Simulation summary

| Crystal | Symmetry | System | Method | Remark | Result |
|---|---|---|---|---|---|
| UPt | Cmcm | - | HSE06 hybrid DFT | - | near-Fermi-level density of states (DOS, window half-width ≈ 0.2 eV) 0.737 states/eV per atom; DOS spin polarization near EF 15.53 % |
| In2Au2Sn(0001) surface | P-3m1 | 12.8 Å film | HSE06 hybrid DFT | doubtful | near-Fermi-level density of states (DOS, window half-width ≈ 0.2 eV) 0.350 states/eV per atom |
| Mg4CuZn(100) surface | I422 | 6.5 Å film | DFT (PBEsol) | doubtful | near-Fermi-level density of states (DOS, window half-width ≈ 0.2 eV) 0.418 states/eV per atom |
| Au3Cu2 | C2/m | (001) surface, 4.5 Å film | BEEF-vdW | doubtful: the k-mesh, or the interpolation on it, may be too coarse | near-Fermi-level density of states (DOS, window half-width ≈ 0.2 eV) 0.260 states/eV per atom |
| CsCl-type AgCd(110) surface | - | 11.7 Å film | r2SCAN meta-GGA | doubtful | near-Fermi-level density of states (DOS, window half-width ≈ 0.2 eV) 0.357 states/eV per atom |
| Pt4Cu3Sn(100) surface | I4/mmm | 10.0 Å film | HSE06 hybrid DFT | doubtful | near-Fermi-level density of states (DOS, window half-width ≈ 0.2 eV) 0.347 states/eV per atom |
| MnFe3Ni(110) surface | I4mm | 7.9 Å film | DFT (PBEsol) | - | near-Fermi-level density of states (DOS, window half-width ≈ 0.2 eV) 1.464 states/eV per atom; DOS spin polarization near EF -18.20 %; largest local spin magnetic moment μ_spin 2.794 Bohr magnetons |
| Ti2ZnGe3(110) surface | Amm2 | 7.7 Å film | DFT-LDA | - | near-Fermi-level density of states (DOS, window half-width ≈ 0.2 eV) 0.590 states/eV per atom |
| SrRuZnP | P4/nmm | - | vdW-DF-C09 | - | near-Fermi-level density of states (DOS, window half-width ≈ 0.2 eV) 0.437 states/eV per atom |
| BaPd2Sn2 | P4/nmm | - | mTASK | - | near-Fermi-level density of states (DOS, window half-width ≈ 0.2 eV) 0.488 states/eV per atom |
| CaZn(110) surface | Pm-3m | 20.4 Å film | DFT (PBEsol) | - | near-Fermi-level density of states (DOS, window half-width ≈ 0.2 eV) 0.722 states/eV per atom |
| CoMnS3 | P2_1/m | - | DFT (PBEsol) | - | near-Fermi-level density of states (DOS, window half-width ≈ 0.2 eV) 0.453 states/eV per atom; DOS spin polarization near EF -20.98 %; G_Hill 54.01 GPa; modulus of elasticity (Hill average) 134.0 GPa; largest local spin magnetic moment μ_spin 2.182 Bohr magnetons; Poisson's ratio from the Hill-averaged bulk and shear moduli 0.241 |
| NbRh5In4(101) surface | P4/mmm | 11.9 Å film | WC | - | near-Fermi-level density of states (DOS, window half-width ≈ 0.2 eV) 0.584 states/eV per atom |
| LaYAgAl(110) surface | F-43m | 7.8 Å film | r2SCAN meta-GGA | doubtful | near-Fermi-level density of states (DOS, window half-width ≈ 0.2 eV) 0.797 states/eV per atom |
| Y3Te2Se(110) surface | I4/mmm | 5.9 Å film | r2SCAN+SOC | - | near-Fermi-level density of states (DOS, window half-width ≈ 0.2 eV) 0.403 states/eV per atom |
| Pd8Te(100) surface | I4/mmm | 8.3 Å film | HSE06 hybrid DFT | - | near-Fermi-level density of states (DOS, window half-width ≈ 0.2 eV) 0.601 states/eV per atom |
| Hf3NbCN2 | Imm2 | - | HSE06 hybrid DFT | - | near-Fermi-level density of states (DOS, window half-width ≈ 0.2 eV) 0.304 states/eV per atom |
| Nb2VC2 | - | (001) thin film, about 11 Å thick (on the ordered crystal's own axes), with Ta for the outermost V | r2SCAN meta-GGA | - | near-Fermi-level density of states (DOS, window half-width ≈ 0.2 eV) 0.567 states/eV per atom |
| iron disilicide | - | (110) thin film, about 8 Å thick, with Co for the outermost Fe | DFT (PBEsol) | - | near-Fermi-level density of states (DOS, window half-width ≈ 0.2 eV) 0.773 states/eV per atom |
| SrLaCo | Cmcm | (001) surface, 7.9 Å film | HSE06 hybrid DFT | - | near-Fermi-level density of states (DOS, window half-width ≈ 0.2 eV) 0.838 states/eV per atom |
| Zr3Sn(111) surface | Pm-3m | 12.7 Å film | v2-sregTM | - | near-Fermi-level density of states (DOS, window half-width ≈ 0.2 eV) 1.200 states/eV per atom |
| IrCu2(0001) surface | P-3m1 | 6.3 Å film | r2SCAN meta-GGA | - | near-Fermi-level density of states (DOS, window half-width ≈ 0.2 eV) 0.867 states/eV per atom |
| Nb3In(110) surface | P4/mmm | 9.6 Å film | r2SCAN+SOC | doubtful | near-Fermi-level density of states (DOS, window half-width ≈ 0.2 eV) 0.917 states/eV per atom |
| TiRu2Si(110) surface | Fm-3m | 14.7 Å film | r2SCAN meta-GGA | - | near-Fermi-level density of states (DOS, window half-width ≈ 0.2 eV) 0.279 states/eV per atom |
| LiTiTe2 | P-3m1 | - | DFT-LDA | - | near-Fermi-level density of states (DOS, window half-width ≈ 0.2 eV) 0.667 states/eV per atom; mean Fermi speed 2.428 10⁵ m/s; DOS spin polarization near EF 20.91 %; largest local spin magnetic moment μ_spin 0.491 Bohr magnetons |
| Ti3Pd2 | P4/mmm | (110) surface, 6.0 Å film | HSE06 hybrid DFT | - | near-Fermi-level density of states (DOS, window half-width ≈ 0.2 eV) 0.502 states/eV per atom; DOS spin polarization near EF 8.05 %; largest local spin magnetic moment μ_spin 1.390 Bohr magnetons |
| HfZr2TiN4(11-20) surface | P3m1 | 4.6 Å film | MS1 | - | near-Fermi-level density of states (DOS, window half-width ≈ 0.2 eV) 0.621 states/eV per atom |
| L21 TiNi2Ga(110) surface | - | 8.2 Å film | DFT-LDA | - | near-Fermi-level density of states (DOS, window half-width ≈ 0.2 eV) 0.744 states/eV per atom |
| CaPtAl | - | (100) film, about 7 Å thick, with Ga for the outermost Al | SOGGA | - | near-Fermi-level density of states (DOS, window half-width ≈ 0.2 eV) 0.439 states/eV per atom |
| MgHf2Ni4Al | P-3m1 | (10-10) surface, 7.1 Å film | N12 | - | near-Fermi-level density of states (DOS, window half-width ≈ 0.2 eV) 0.619 states/eV per atom |
| Sc5GeTe4(100) surface | I4/m | 4.6 Å film | r2SCAN+D3(BJ)-ATM+SOC | - | near-Fermi-level density of states (DOS, window half-width ≈ 0.2 eV) 0.682 states/eV per atom |
| Ni2BiS | Pmma | 2D slab, 1 layer | DFT-LDA | - | near-Fermi-level density of states (DOS, window half-width ≈ 0.2 eV) 0.554 states/eV per atom |